Computed values

Within RPBE, the rearranged defect that replaces one Au with N in AuAl (space group P21/m) (cell with β = 92°) (remark: not checked against measurements; a lower pair with a displaced host atom isn't counted) is found to have a formation energy relative to that of N's most stable site (extreme Au-rich limit, where a native defect costs no energy) of 0.00 eV, a formation energy relative to that of N's most stable site (extreme Al-rich limit, where a native defect costs no energy) of 0.00 eV and a formation energy relative to that of N's most stable site (chemical potentials midway between their two extremes) of 0.00 eV.

Within RPBE, a complex of interstitial N and a Ti vacancy in TiSi2 (titanium silicide) (space group No. 63) (remark: not checked against measurements) is found to have a formation energy relative to that of N's most stable site (extreme Ti-rich limit, where a native defect costs no energy) of 1.94 eV, a formation energy relative to that of N's most stable site (extreme Si-rich limit, where a native defect costs no energy) of 0.00 eV and a formation energy relative to that of N's most stable site (chemical potentials midway between their two extremes) of 0.30 eV.

A complex of interstitial N and a Zr vacancy in intermetallic Zr4Al3 (space group No. 191) (V_Zr at Wyckoff 2d) was studied in r2SCAN meta-GGA (remark: not checked against measurements; probably only metastable against splitting into two defects), where its formation energy relative to that of N's most stable site (extreme Zr-rich limit, where a native defect costs no energy) equals 4.22 eV, its formation energy relative to that of N's most stable site (extreme Al-rich limit, where a native defect costs no energy) equals 2.88 eV and its formation energy relative to that of N's most stable site (chemical potentials midway between their two extremes) equals 3.55 eV.

Within r2SCAN meta-GGA, a complex of interstitial N and a Si vacancy in OsSi (osmium silicide) (space group No. 221) (remark: not checked against measurements) is found to have a formation energy relative to that of N's most stable site (extreme Os-rich limit, where a native defect costs no energy) of 0.00 eV, a formation energy relative to that of N's most stable site (extreme Si-rich limit, where a native defect costs no energy) of 1.87 eV and a formation energy relative to that of N's most stable site (chemical potentials midway between their two extremes) of 0.27 eV.

Within r2SCAN meta-GGA, a complex of interstitial N and a Ta vacancy in Ta2Si (tantalum silicide) (space group No. 140) (remark: not checked against measurements) is found to have a formation energy relative to that of N's most stable site (extreme Ta-rich limit, where a native defect costs no energy) of 3.91 eV, a formation energy relative to that of N's most stable site (extreme Si-rich limit, where a native defect costs no energy) of 1.30 eV and a formation energy relative to that of N's most stable site (chemical potentials midway between their two extremes) of 2.36 eV.